Q: What does GGA-PBEsol give for neutral V_Si in titanium monosilicide (Cmcm) (24-atom supercell)?
A: The near-Fermi-level density of states (DOS, window half-width ≈ 0.4 eV) is 0.600 states/eV per atom.

Q: What does HSE give for the RhCo4(110) surface (I4/mmm) (slab thickness = 5.4 Å) (remark: doubtful: the cells may be in different spin or electronic states, so their differences needn't come from the stated change)?
A: The electron work function is 4.4 eV.

Task: estimate the r²SCAN result for Ag3AuIn4O8 (R-3m).
Answer: E_f -1.2 eV atom⁻¹

Q: What does PET-MAD-S 1.6 (machine-learned potential) give for SrPtZn (P4/nmm)?
A: The Voigt–Reuss–Hill shear modulus is 24.07 GPa, the Hill-averaged Young's modulus is 63.15 GPa, the single-crystal elastic constant C11 is 92.24 GPa, the single-crystal elastic constant C12 is 29.89 GPa, the single-crystal elastic constant C13 is 47.86 GPa and the single-crystal elastic constant C33 is 68.14 GPa.

Q: What does r²SCAN give for a (10-11)-oriented slab of Pt2B (≈10 Å thick, Pt → Ni substitution at the outermost Pt sites)?
A: The near-Fermi-level density of states (DOS, window half-width ≈ 0.2 eV) is 0.368 states/eV per atom.

Q: What does r²SCAN give for TiPtCo2 (P21/m)?
A: The near-Fermi-level density of states (DOS, window half-width ≈ 0.4 eV) is 0.706 states/eV per atom, the spin polarization near E_F is -37.47 % and the highest spin moment of any atom is 1.761 Bohr magnetons.

Q: What does LDA give for the strontium selenate(001) surface (I41/a) (slab thickness = 6.1 Å)?
A: The conduction band minimum below the vacuum level is 3.6 eV.

Q: What does SevenNet-l3i5 (machine-learned potential) give for neutral V_Ta (14-fold site) in Ta4Cr3 (P6/mmm) (supercell of 28 atoms, under chromium-rich conditions)?
A: The formation energy E_f is 2.8 eV.

Q: What does WC give for the (10-11) surface of RhPt (R-3m) (9.4 Å film)?
A: The theoretical VBM–CBM gap is 0.0 eV.

Task: estimate the r²SCAN result for Rb substituting for Ba in BaAgAsTe3 (P21/m) (1 in 4).
Answer: lattice constant a 9.106 Å, unit-cell edge length b 4.405 Å, lattice parameter c 10.11 Å, ⟨d_NN⟩ (dopant site, 10-fold coordination) 3.736 Å and ΔV/V (per-atom volumes) 2.535 %

Q: What does HSE give for the (100) surface of Zr5NbC5 (C2/m) (9.8 Å film)?
A: The electron work function is 3.3 eV.

Task: estimate the HSE result for the (11-20) surface of CoAg2Cu3 (P-3m1) (8.0 Å film) (remark: doubtful: the cells may be in different spin or electronic states, so their differences needn't come from the stated change).
Answer: electron work function 4.1 eV

Q: What does PET-OMat-S (machine-learned potential) give for the TaWSi4(110) surface (P4/mmm) (slab thickness = 11.4 Å)?
A: The specific surface energy is 2.0 J/m^2.

Q: What does HSE give for O_C (site 1 of 4) in Ta5Nb3C8 (R-3m) (4.17% O doping)?
A: The near-Fermi-level density of states (DOS, window half-width ≈ 0.4 eV) is 0.265 states/eV per atom.

Task: estimate the HSE result for a (001)-oriented slab of Ti4CSb2 (around 14 Å in thickness, indices relative to the ordered structure's axes, outermost Ti exchanged for Sc).
Answer: near-Fermi-level density of states (DOS, window half-width ≈ 0.2 eV) 0.488 states/eV per atom

Q: What does r²SCAN give for tetragonal yttrium disilicide?
A: The E_f is -0.6 eV atom⁻¹.

Task: estimate the LDA result for Sn_Sb (site 1 of 3) in δ-Sb2Te (substituted fraction x = 1/24) (remark: doubtful: it includes the strain energy of another functional's geometry).
Answer: energy of substitution 0.1 eV

Task: estimate the M06-SX result for MgCu2SnTe4 (I-42m) (remark: doubtful).
Answer: theoretical width of the largest electronic gap close to E_F 1.152 eV

Q: What does GGA-PBEsol give for Co_Ni (next to 2 Ni and 10 Pt) in Pt13Ni3 (Amm2) (substituted fraction x = 1/6)?
A: The lattice constant a is 7.689 Å, the unit-cell edge length b is 7.704 Å, the lattice parameter c is 7.730 Å, the ⟨d_NN⟩ (dopant site, 12-fold coordination) is 2.694 Å and the ΔV/V (per-atom volumes) is 0.081 %.

Q: What does GGA-PBEsol give for Mo substituting for Nb in KNbO3 (Amm2) (1 in 6)?
A: The energy of substitution is 2.7 eV.

Task: estimate the r²SCAN result for a neutral S-on-Te antisite (next to 4 Cd) in Cd3Zn2S2Te3 (Cm) (30-atom cell).
Answer: average nearest-neighbor outward relaxation at the defect site -0.241 Å and max. displacement of host atoms 0.485 Å

Q: What does r²SCAN give for neutral Zr_Fe in FeZrAs2 (P4/nmm) (32-atom supercell)?
A: The near-Fermi-level density of states (DOS, window half-width ≈ 0.4 eV) is 0.581 states/eV per atom.

Task: estimate the GGA-PBEsol result for a neutral Sn vacancy (site 3 of 3) in Sr2Pt3AgSn4 (P-4m2) (30-atom cell).
Answer: near-Fermi-level density of states (DOS, window half-width ≈ 0.4 eV) 0.473 states/eV per atom

Task: estimate the SOGGA result for a (100)-oriented slab of CaPtAl (around 7 Å in thickness).
Answer: electron work function 4.2 eV

Task: estimate the r²SCAN+SOC result for neutral W_i in ditungsten trinitride (Cm) (30-atom supercell) (remark: doubtful: the average over energy may be far from the value at the Fermi level itself, and can even change the other way).
Answer: near-Fermi-level density of states (DOS, window half-width ≈ 0.4 eV) 0.195 states/eV per atom

Q: What does r²SCAN give for MnPt4Co2Ni2 (Immm)?
A: The average volume per atom is 13 A^3/atom.

Task: estimate the LDA result for the ScFe4As2(100) surface (P42/mnm) (slab thickness = 10.4 Å).
Answer: electron work function 4.6 eV

Task: estimate the r²SCAN+rVV10 result for the TiRuRhAl(110) surface (F-43m) (slab thickness = 8.5 Å).
Answer: near-Fermi-level density of states (DOS, window half-width ≈ 0.2 eV) 0.470 states/eV per atom

Q: What does HSE give for Au5Ga2SnPb (Cm)?
A: The near-Fermi-level density of states (DOS, window half-width ≈ 0.4 eV) is 0.294 states/eV per atom.

Task: estimate the r²SCAN+D4 result for neutral In_Ga in In3Ga2N5 (Imm2) (30-atom host supercell, chemical potentials taken from the elemental phases).
Answer: formation energy E_f 1.2 eV

Q: What does r²SCAN give for IrRhNi2 (I-4m2)?
A: The near-Fermi-level density of states (DOS, window half-width ≈ 0.4 eV) is 1.276 states/eV per atom.

Task: estimate the GGA-PBEsol result for the Mn3Rh(111) surface (Pm-3m) (slab thickness = 10.3 Å) (remark: doubtful).
Answer: electron work function 5.2 eV